First-principles data

Ti2PdPtGe2 (Pm) | DFT-HSE06 | calculated band gap 1.2 eV
YMgAlS₄ (Imma, No. 74) | DFT-HSE06 | calculated band gap 2.1 eV
Li₂MnCl₅ (Cm, No. 8) | DFT-HSE06 | calculated band gap 2.4 eV
ScZrMoO₆ (P4₂nm, No. 102) | r2SCAN+U | calculated band gap 1.7 eV
Na₃Ca₂UO₆ (C2/m, No. 12) | DFT-HSE06 | calculated band gap 4.0 eV
Ba₃SnS₅ (I4/mcm, No. 140) | DFT-HSE06 | calculated band gap 2.7 eV
Ni₃FeS₄ (P4̄3m, No. 215) | DFT-HSE06 | calculated band gap 0.0 eV
CoPt₃O₆ (Cmmm, No. 65) | GW (G₀W₀@r2SCAN) | calculated band gap 1.3 eV
MnCo₃Sb₁₂ (R3̄, No. 148) | DFT-HSE06 | calculated band gap 0.0 eV
MgV₄Sb₂(PO₄)₆ (C2, No. 5) | DFT-HSE06 | calculated band gap 1.3 eV
RbLiOsCl₆ (P312, No. 149) | DFT-HSE06 | calculated band gap 1.5 eV
BaAlBO4 (Cm) | DFT-HSE06 | calculated band gap 6.1 eV